Computed values

Q: What does r²SCAN give for La2O4 in Amm2, no. 38 (remark: signs depend on the cell's orientation)?
A: The piezoelectric constant e15 is 0.43 C/m², the piezoelectric constant e24 is 0.63 C/m², the piezoelectric constant e31 is 0.61 C/m², the piezoelectric constant e32 is 0.64 C/m² and the piezoelectric constant e33 is 0.55 C/m².